DFT results

compound  case  theory  remark  result
InGaZnO4 (R3m) with B on 11.1% of the Zn sites (1.4×10²¹ cm⁻³)  crystal with Ga and Zn in separate layers, periodic array of neutral dopants, at the undoped r2SCAN lattice, site symmetry m, no spin-orbit coupling  HSE06 on r2SCAN geometries  not checked against measurements; another form is close in energy, and other methods may prefer it  Fermi level position above the CBM 1.353 eV
BAs (F-43m) with Se on 1.56% of the As sites (5.7×10²⁰ cm⁻³)  periodic array of neutral dopants, at the undoped r2SCAN lattice, no spin-orbit coupling  LAK on r2SCAN geometries  not checked against measurements  Fermi level position above the CBM 0.171 eV
γ-InSe (R3m) doped with Br on 3.12% of the Se sites (5.3×10²⁰ cm⁻³)  layered bulk, ordered neutral dopant array, 3m site with 3 nearest In in its layer's upper half along z, undoped-host r2SCAN+rVV10 cell, no SOC  LAK on r2SCAN+rVV10 geometries  not checked against measurements; another form is close in energy, and other methods may prefer it  Fermi energy measured from the bottom of the conduction band for rigid filling of the undoped host bands with as many electrons 0.649 eV; rigid-band density of states at the Fermi level of the undoped host at the same electron concentration 5.2e+21 per eV per cm³
β-Ga2O3 (C2/m) with Ta on 4.17% of the Ga sites (1.6×10²¹ cm⁻³)  periodic array of neutral dopants, site beside 6 O, at the undoped r2SCAN lattice, site symmetry m, no spin-orbit coupling  TASK on r2SCAN geometries  not checked against measurements; the band is ill-defined, so it's taken as rigid; dopant states pin the Fermi level, so the carrier count is an estimate  Fermi level position above the CBM 1.088 eV
BAs (F-43m) with Te on 1.56% of the As sites (5.7×10²⁰ cm⁻³)  periodic array of neutral dopants, at the undoped r2SCAN lattice, no spin-orbit coupling  DFT (r2SCAN)  not checked against measurements  Fermi energy measured from the bottom of the conduction band for rigid filling of the undoped host bands with as many electrons 0.199 eV; rigid-band density of states at the Fermi level of the undoped host at the same electron concentration 4.6e+21 per eV per cm³
α-Ga2O3 (R-3c) doped with Zr on 1.56% of the Ga sites (6.5×10²⁰ cm⁻³)  periodic dopants in charge state q = 0, undoped lattice parameters from r2SCAN, w/o SOC  DFT (r2SCAN)  not checked against measurements  Fermi energy measured from the bottom of the conduction band for rigid filling of the undoped host bands with as many electrons 0.883 eV; rigid-band density of states at the Fermi level of the undoped host at the same electron concentration 1.3e+21 per eV per cm³
InGaZnO4 (R3m) with W on 6.25% of the Zn sites (7.7×10²⁰ cm⁻³)  crystal with Ga and Zn in separate layers, periodic array of neutral dopants, at the undoped r2SCAN lattice, site symmetry 3m, no spin-orbit coupling  LAK on r2SCAN geometries  not checked against measurements  Fermi energy measured from the bottom of the conduction band for rigid filling of the undoped host bands with as many electrons 1.387 eV; rigid-band density of states at the Fermi level of the undoped host at the same electron concentration 2.2e+21 per eV per cm³
heavily iodine-doped SnO2 (P42/mnm) with 1.04% oxygen-site substitution (5.7×10²⁰ cm⁻³)  periodic neutral doping, host r2SCAN lattice, single mirror plane at the site, without spin-orbit coupling  DFT (r2SCAN)  not checked against measurements; another form is close in energy, and other methods may prefer it  Fermi energy measured from the bottom of the conduction band for rigid filling of the undoped host bands with as many electrons 0.899 eV; rigid-band density of states at the Fermi level of the undoped host at the same electron concentration 1.2e+21 per eV per cm³